{"formula": "Y-Ru-Ag compound Y5RuAg4", "case": "(101) slab, thickness t ≈ 10 Å (ordered-cell indices), Au substitution at the outermost Ag sites", "xc": "HSE06 hybrid DFT", "calculated band gap [eV]": 0.0}